Computed values

SnOF2 (C2/c); r²SCAN+rVV10; atomic volume 13.1 Å³ per atom
TlCrSe2 (R-3m); HSE06; calculated band-gap energy 0.00 eV
KVTeO6 (Pnma); r²SCAN, of the electrons alone, at long wavelengths; Δn 0.087; RI 2.074
As2Te3 (P21/c); r²SCAN, averaged at 300 K; average hole effective mass 0.68 m_0 [experimental value: hole mass = 0.5 m_e (monoclinic, density-of-states)]
AlB2-type YbB2; PBEsol; PBEsol bandgap without the f bands for the valence state in the Hubbard-I approximation 0.0 eV
1T-ZrSe2; r²SCAN+D4; minimum splitting between the top two valence bands near the VBM 0.00 eV; lowest hole effective mass in any crystal direction 0.30 m_0; hole effective mass in the heaviest direction 0.98 m_0; splitting between the top two valence bands at the VBM 0.22 eV; mean in-plane effective mass of electrons me* 0.44 m_0
Li2PdF (R-3m); PBEsol; ρph(300 K) along the most conductive axis 3.98 μΩ·cm; resistivity anisotropy ρ_max/ρ_min 46.17; phonon-limited electrical resistivity at 77 K from the Ziman formula 0.89 μΩ·cm; temperature coefficient of the phonon-limited resistivity at 300 K 0.37 % per K; τ_Drude(300 K) 34.5 fs; ħω_p (PBEsol) 4.90 eV
TlIn3I4 (Pm); HSE06; calculated direct gap Eg^dir 1.82 eV
NaLi5Sn2 (R3m); r²SCAN, from the optical spectrum; plasma frequency ωp of the free electrons 4.36 eV
TaSbO4 (Cc); r2SCAN (remark: without LO-TO splitting); top zone-centre optical mode 930 cm-1
KNbO3 (R-3); r2SCAN; net magnetization 0.00 Bohr magnetons per atom
MgHfO3 (R3c); r²SCAN with spin-orbit coupling; valence-band-edge spin splitting calculated with r²SCAN 4 meV; r2SCAN spin splitting at the conduction band minimum 41 meV; ΔE_valley (VBM, r2SCAN) 0.000 meV
CuNbSe2 (P63mc); r2SCAN; net magnetization 0.00 Bohr magnetons per atom
Pd3Te2 (Cmcm); r2SCAN; solar absorptance of a flat surface 35 %; plasmonic FOM (−Re ε/Im ε) at 633 nm 0.83; reflectance at 633 nm 66 %; luminous transmittance in daylight (10 nm film) 38 %
NaCdSb (Pnma); r2SCAN; average electron effective mass 0.15 m_0
Pd2AgHg (I4/mmm); r2SCAN; formation energy -0.19 eV per atom